Calculated properties

- melt-quenched amorphous Si18.9K9.8P6.8Mg2.3O62.1: r2SCAN with HSE06's shift (remark: a learned potential made the glass) calculated Tauc gap 6.68 eV, refractive index at 633 nm 1.482
- melt-quenched amorphous Si22.4Y13.1O64.5: r2SCAN (remark: a learned potential made the glass) static dielectric constant 8.43
- melt-quenched amorphous GeAsTeS (atomic ratio Ge:As:Te:S = 37:22:30:11): r2SCAN+rVV10 (remark: a learned potential made the glass) density 4.991 g/cm³, Young's modulus 30.6 GPa, mean coordination 2.96, mean bond length 2.539 Å, formation energy 0.0262 eV/atom
- amorphous Si31As19Se37Te13: r2SCAN+rVV10 (remark: a learned potential made the glass) density 3.758 g/cm³, Young's modulus 18.4 GPa, mean coordination 2.82, mean bond length 2.386 Å, formation energy -0.188 eV/atom
- melt-quenched amorphous Ge2SiS2: r2SCAN+D3 (remark: a learned potential made the glass) calculated gap without tail states 1.43 eV
- melt-quenched amorphous Hf26Si10.9Al1.9O30.6N30.6: r2SCAN with HSE06's shift (remark: a learned potential made the glass) calculated Tauc gap 3.60 eV, refractive index at 633 nm 2.258
- melt-quenched amorphous AgAsS (atomic ratio Ag:As:S = 10:17:73): r2SCAN+rVV10 (remark: a learned potential made the glass) density 3.186 g/cm³, Young's modulus 18.2 GPa, mean coordination 2.59, mean bond length 2.301 Å, formation energy 0.0286 eV/atom
- melt-quenched amorphous Si24.2K12.3Mg4.5O59: r2SCAN+rVV10 (remark: a learned potential made the glass) density 2.347 g/cm³, Young's modulus 48.3 GPa, mean coordination of the cations 4.87, mean bond length 2.186 Å, formation energy -2.85 eV/atom
- melt-quenched amorphous SnGeAsTe (atomic ratio Sn:Ge:As:Te = 15:35:15:35): r2SCAN with HSE06's shift (remark: a learned potential made the glass; this method failed a lab check: Tauc gap, between like materials) calculated Tauc gap 0.371 eV
- a-Fe3P: r2SCAN (remark: a learned potential made the glass) density 7.026 g/cm³, mean coordination 12.1, mean bond length 2.551 Å, formation energy -0.150 eV/atom
- amorphous Si71B21Ca8 oxynitride with 20% N: r2SCAN (remark: a learned potential made the glass) static dielectric constant 5.29
- melt-quenched amorphous GeAsSbSe (atomic ratio Ge:As:Sb:Se = 10:20:35:35): r2SCAN+rVV10 (remark: a learned potential made the glass) density 5.230 g/cm³, Young's modulus 24.2 GPa, mean coordination 2.82, mean bond length 2.618 Å, formation energy -0.0483 eV/atom
- melt-quenched amorphous La19.8Zr16.8O63.4: r2SCAN with HSE06's shift (remark: a learned potential made the glass) calculated Tauc gap 5.19 eV, refractive index at 633 nm 2.108
- amorphous Ca70Zr22La8: r2SCAN (remark: a learned potential made the glass) density 2.563 g/cm³, mean coordination 12.2, mean bond length 3.768 Å, formation energy 0.168 eV/atom
- amorphous Ta50Ti37Hf13: r2SCAN (remark: a learned potential made the glass) density 11.77 g/cm³, mean coordination 12.4, mean bond length 2.977 Å, formation energy 0.173 eV/atom
- melt-quenched amorphous GeSiAsSe (atomic ratio Ge:Si:As:Se = 11.5:10:24:54.5): r2SCAN+D3 (remark: a learned potential made the glass) calculated gap without tail states 1.77 eV